Q: What does DFT-PBEsol give for a (10-10) film of PdCo (approx. thickness: 9 Å, orientation: {211} (parent cubic basis), substitution: Cu for outermost Pd)?
A: The net magnetization is 1.0 μB/atom.